Formula, System, Functional, Remark, Result
a free-standing (10-10) film of 6 cation layers cut from wurtzite (P63mc) GaN, "2×1 cell, with 3 H2O taken up on each face per 33 Å² cell", r2SCAN+rVV10, the same calculation in HSE06 missed its lab check; some molecules are loosely bound and turn easily; sensitive to the arrangement of H; the k-mesh can miss a band edge, average bulk-referenced IP of the two surfaces 6.33 eV
"m-Hf0.5Zr0.5O2 (-101) slab in vacuum (P21/c, 8 cation layers)", "alternating Hf and Zr planes, 1 × (2 N substituted for 3 O) per 35 Å² cell on each surface", HSE06 on r2SCAN+rVV10 geometries, not checked against measurements; the k-mesh can miss a band edge, mean IE of the two faces 6.97 eV; mean electron affinity of the two faces 2.12 eV; calculated band gap (counting any surface states) 4.9 eV
unsupported (011) nanosheet comprising 4 cationic layers of orthorhombic Pca21-HfO2, "polar c axis, bare surfaces", r2SCAN+rVV10, the same calculation in HSE06 missed its lab check; it may have no barrier to the lower form; only metastable; the k-mesh can miss a band edge, "bulk-referenced IP on the positive side of the polarization 6.29 eV; IP (bulk VBM, P⁻ surface) 6.97 eV"
a free-standing (011) film of 8 cation layers cut from polar orthorhombic (Pca21) ZrO2, "polar axis c, with 1 H2O taken up on each face per 38 Å² cell", one-shot HSE06 on r2SCAN+rVV10 orbitals and geometries, not checked against measurements; it may have no barrier to the lower form; sensitive to the arrangement of H; only metastable; the k-mesh can miss a band edge, ionization energy at the positive polar face 6.17 eV; ionization energy of the negative polar surface 8.09 eV; E_ea (positively polarised face) 1.70 eV; electron affinity of the negative polar surface 3.63 eV; calculated band gap (counting any surface states) 4.5 eV
suspended 8-cation-layer-thick TiO2 membrane cut parallel to the (100) plane of anatase (I41/amd), "under +2% biaxial strain, clean surfaces", one-shot HSE06 on r2SCAN+rVV10 orbitals and geometries, not checked against measurements; the k-mesh can miss a band edge, mean IE of the two faces 8.09 eV
free-standing rutile (P42/mnm) GeO2(100) slab with 5 cation layers, clean surface, HSE06 on r2SCAN+rVV10 geometries, not checked against measurements; the k-mesh can miss a band edge, mean IE of the two faces 9.72 eV; mean electron affinity of the two faces 5.62 eV; calculated band gap (counting any surface states) 4.1 eV
"free-standing α-Ga2O3(01-12) thin film (corundum, R-3c, 8 cation layers)", "planes indexed using lattice constants 5.0, 5.0, 13.4 Å, after adsorption of 1 HF on each face of the 27 Å² cell", r2SCAN+rVV10, not checked against measurements; sensitive to the arrangement of H; the k-mesh can miss a band edge, mean IE of the two faces 8.23 eV; mean electron affinity of the two faces 5.08 eV; calculated band gap (counting any surface states) 3.1 eV
"m-HfO2 (001) slab in vacuum (P21/c, 6 cation layers)", "2×1 cell, bare, doped with 2 La for Hf and 1 O vacancy per 53 Å² cell, dopants in the outermost cation layer", r2SCAN+rVV10, not checked against measurements; includes a lasting rearrangement of the host; the k-mesh can miss a band edge, vacuum level on the side nearer the dopants minus the valence band edge energy 5.58 eV; E_vac − E_VBM at the far surface 7.40 eV; E_vac − E_CBM at the surface near the dopants 1.62 eV; E_EA at the face opposite the dopant side 3.43 eV; calculated band gap (counting any surface states) 4.0 eV